Formula	Case	Method	Remark	Result
oxygen vacancy in 1:3:2 amorphous In-Ga-Zn oxide (In:Ga:Zn cation ratio)	number of atoms: 168, sample index: 1	DD-PBE0	a learned potential made the glass; not checked against measurements; corrected for the glass's own relaxation	long-range migration barrier from the deepest site (charge +2) 1.76 eV
ligand redistribution NbCl5(g) + BH3(g) → NbHCl4(g) + BH2Cl(g)	-	ωB97X-D3(BJ)	-	Nb-H distance (new bond in the first product) 1.70 Å; Nb-H Mayer bond order (new bond in the first product) 0.95; Hirshfeld charge on the Nb in the first product 0.70 e